Simulation summary

Task: estimate the r²SCAN+rVV10 result for the (311) surface of GaGeO6Sr2 in Fm-3m.
Answer: E_surf 1.30 J/m2

Task: estimate the DFT-r2SCAN result for the (11-20) surface of O3ScTm in R-3.
Answer: E_surf 1.48 J/m2

Task: estimate the DFT-r2SCAN result for the (001) surface of AsGaNi14 in P4/mmm.
Answer: E_surf 1.88 J/m2

Q: What does DFT-r2SCAN give for the (114) surface of Co4GeMn3 in I4/mmm?
A: The E_surf is 2.23 J/m2.

Task: estimate the DFT-r2SCAN result for the (013) surface of HfMoV in Imma.
Answer: E_surf 2.63 J/m2

Task: estimate the DFT-r2SCAN result for the (110) surface of Ir8Pt8BeSi7 in F-43m.
Answer: E_surf 2.15 J/m2

Task: estimate the r²SCAN+rVV10 result for the (10-1) surface of Na2MgSiS4 in Pc.
Answer: E_surf 0.51 J/m2

Task: estimate the DFT-r2SCAN result for the (010) surface of NaGeTe2 in P2/m.
Answer: E_surf 0.31 J/m2

Task: estimate the DFT-r2SCAN result for the (001) surface of Nb2MoTcB6 in Amm2.
Answer: E_surf 2.44 J/m2

Task: estimate the DFT-r2SCAN result for the (10-10) surface of AlSi3C3N in P3m1 (remark: may be polar).
Answer: E_surf 2.67 J/m2

Q: What does DFT-r2SCAN give for the (010) surface of Li4Nd3Ge4 in Immm?
A: The E_surf is 1.07 J/m2.

Q: What does DFT-r2SCAN give for the (001) surface of Ga2O7Pd2 in P2/m (remark: may be polar)?
A: The E_surf is 1.00 J/m2.

Task: estimate the r²SCAN+rVV10 result for the (11-23) surface of As10O12S12 in R-3m (remark: perhaps lowered by a distortion).
Answer: E_surf 0.09 J/m2

Q: What does r²SCAN+rVV10 give for the (10-2) surface of RhTe3 in P2_1/c?
A: The E_surf is 0.58 J/m2.

Task: estimate the DFT-r2SCAN result for the (110) surface of HfNNbO3 in P2_1.
Answer: E_surf 1.56 J/m2

Task: estimate the r²SCAN+rVV10 result for the (10-10) surface of ScTiZr in P-6m2.
Answer: E_surf 1.83 J/m2

Task: estimate the r²SCAN+rVV10 result for the (111) surface of As3Cd3Hg3Se12SnTl in P1.
Answer: E_surf 0.43 J/m2

Q: What does r²SCAN+rVV10 give for the (110) surface of CsPdH3 in Immm?
A: The E_surf is 0.21 J/m2.

Task: estimate the r²SCAN+rVV10 result for the (0001) surface of FNbO in P6_3mc (remark: may be polar).
Answer: E_surf 0.36 J/m2

Task: estimate the DFT-PBEsol result for the (331) surface of AlPd2 in Fm-3m.
Answer: E_surf 1.61 J/m2

Q: What does r²SCAN+rVV10 give for the (210) surface of BiNaSe2 in P4_12_12?
A: The E_surf is 0.40 J/m2.

Task: estimate the r²SCAN+rVV10 result for the (110) surface of AsIn4P3 in I-42m.
Answer: E_surf 0.81 J/m2

Q: What does r²SCAN+rVV10 give for the (103) surface of Ba4PtSb2 in I-42d (remark: may be polar)?
A: The E_surf is 0.64 J/m2.

Q: What does DFT-r2SCAN give for the (110) surface of N2OSi2 in Cmc2_1?
A: The E_surf is 2.03 J/m2.

Task: estimate the DFT-r2SCAN result for the (21-30) surface of Cs5SiAs3 in P-62m.
Answer: E_surf 0.18 J/m2

Task: estimate the DFT-r2SCAN result for the (111) surface of Au7Li in Fm-3m.
Answer: E_surf 0.85 J/m2

Q: What does DFT-r2SCAN give for the (01-11) surface of Th2Zn17 in R-3m?
A: The E_surf is 1.29 J/m2.

Q: What does r²SCAN+D4 give for the (11-21) surface of GaBCH3F3 in P-3m1 (remark: perhaps lowered by a distortion)?
A: The E_surf is 0.04 J/m2.

Q: What does DFT-r2SCAN give for the (10-11) surface of BeNi3Si4 in R-3m (nonmagnetic calculation)?
A: The E_surf is 1.60 J/m2.

Q: What does r²SCAN+rVV10 give for the (20-1) surface of CaSnTe2 in C2/c?
A: The E_surf is 0.37 J/m2.

Task: estimate the DFT-r2SCAN result for the (213) surface of PPb in I4mm.
Answer: E_surf 0.33 J/m2

Task: estimate the DFT-r2SCAN result for the (01-12) surface of Ir3La2Ni in R-3m (nonmagnetic calculation).
Answer: E_surf 1.54 J/m2